{"formula": "ZrTiSe4", "sg": "P2/m", "case": "Pt substituting for Ti, 1 in 4", "xc": "r²SCAN", "remark": "doubtful: it includes the strain energy of another functional's geometry", "energy of substitution [eV]": 3.1}
{"formula": "Ca2AgO6I", "sg": "R3, #146", "case": "Pt-for-Ag substitution, substituted fraction x = 1/4", "xc": "PBEsol", "remark": "doubtful", "energy of substitution [eV]": 2.1}
{"formula": "B20 PtAl", "sg": "P213, #198", "case": "Bi-for-Pt substitution, substituted fraction x = 1/16", "xc": "r²SCAN", "energy of substitution [eV]": 5.3}
{"formula": "CaSb", "sg": "P-62m, #189", "case": "Si-for-Sb substitution (site 2 of 2), substituted fraction x = 1/18", "xc": "PBEsol", "energy of substitution [eV]": 1.5}
{"formula": "TiTa5Al2C4", "sg": "P3m1, #156", "case": "Hf-for-Ti substitution, substituted fraction x = 1/4", "xc": "r²SCAN", "energy of substitution [eV]": 0.2}
{"formula": "Sn3Te4", "sg": "R-3m", "case": "Bi substituting for Sn (site 2 of 2), 1 in 12", "xc": "optB86b-vdW", "remark": "doubtful: it includes the strain energy of another functional's geometry", "energy of substitution [eV]": 0.1}
{"formula": "AgCl", "sg": "P42/mnm, #136", "case": "Cd-for-Ag substitution, substituted fraction x = 1/16", "xc": "PET-OMat-S (machine-learned potential)", "energy of substitution [eV]": -0.2}
{"formula": "Rb2ZrCl4Br2", "sg": "C2/m, #12", "case": "Y-for-Zr substitution, substituted fraction x = 1/4", "xc": "PBEsol", "remark": "doubtful", "energy of substitution [eV]": 1.0}
{"formula": "MgI2", "sg": "P3m1, #156", "case": "Se-for-I substitution (site 3 of 6), substituted fraction x = 1/24", "xc": "HSE06+D3(BJ)", "remark": "doubtful: it includes the strain energy of another functional's geometry", "energy of substitution [eV]": 2.1}
{"formula": "FeNiGa2", "sg": "P4/mmm, #123", "case": "Si-for-Ga substitution, substituted fraction x = 1/16", "xc": "SevenNet-l3i5 (machine-learned potential)", "energy of substitution [eV]": -0.4}
{"formula": "wolframite-type MgMoO4", "case": "Ag-for-Mo substitution, substituted fraction x = 1/4", "xc": "r2SCAN+D3(BJ)-ATM", "energy of substitution [eV]": 12.2}
{"formula": "Sn2GeSi11", "sg": "P1, #1", "case": "Ga-for-Sn substitution (next to 2 Si and 2 Sn), substituted fraction x = 1/4", "xc": "r²SCAN", "remark": "doubtful", "energy of substitution [eV]": -0.7}
{"formula": "HfZrIr4Zn2", "sg": "P4/mmm, #123", "case": "Ta-for-Zr substitution, substituted fraction x = 1/4", "xc": "PET-OMat-S (machine-learned potential)", "energy of substitution [eV]": 0.6}
{"formula": "HfVCo4", "sg": "F-43m", "case": "Sc substituting for Hf, 1 in 4", "xc": "HSE06", "remark": "doubtful: it includes the strain energy of another functional's geometry", "energy of substitution [eV]": 0.7}
{"formula": "Sc2HfRu3", "sg": "P-3m1", "case": "Cu substituting for Ru (next to 1 Hf and 7 Sc), 1 in 18", "xc": "PBEsol", "energy of substitution [eV]": 0.1}
{"formula": "inverse perovskite Sr3SnO", "case": "Ge-for-Sn substitution, substituted fraction x = 1/7", "xc": "BEEF-vdW", "remark": "doubtful: it includes the strain energy of another functional's geometry", "energy of substitution [eV]": 0.5}